Computed values

Crystal, Space group, Method, Result
AgCuIn₂Te₄, I4̄2m, r²SCAN+rVV10, mean Bader charge (Ag) 0.12 e; mean Bader charge (Cu) 0.22 e; mean Bader charge (In) 0.82 e; mean Bader charge (Te) -0.49 e
LiBaPd₂Ge₂, P3̄m1, DFT-r2SCAN, mean Bader charge (Li) 0.86 e; mean Bader charge (Ba) 1.26 e; mean Bader charge (Pd) -0.79 e; mean Bader charge (Ge) -0.27 e
V₂Ga, Cmcm, DFT-r2SCAN, mean Bader charge (V) 0.41 e; mean Bader charge (Ga) -0.82 e
Sc5TiPt6, Immm, DFT-r2SCAN, mean Bader charge (Sc) 1.68 e; mean Bader charge (Ti) 1.62 e; mean Bader charge (Pt) -1.67 e
Sr₃Zn₂O₄Cl₂, I4/mmm, DFT-r2SCAN, mean Bader charge (Sr) 1.59 e; mean Bader charge (Zn) 1.22 e; mean Bader charge (O) -1.40 e; mean Bader charge (Cl) -0.81 e
HfTaB₄, Immm, DFT-r2SCAN, mean Bader charge (Hf) 1.70 e; mean Bader charge (Ta) 1.48 e; mean Bader charge (B) -0.80 e
Ag₃SeF₈, C222, DFT-r2SCAN, mean Bader charge (Ag) 0.98 e; mean Bader charge (Se) 2.31 e; mean Bader charge (F) -0.66 e
GdYCu2O4, P-3m1, DFT-r2SCAN, mean Bader charge (Gd) 2.14 e; mean Bader charge (Y) 2.24 e; mean Bader charge (Cu) 0.54 e; mean Bader charge (O) -1.37 e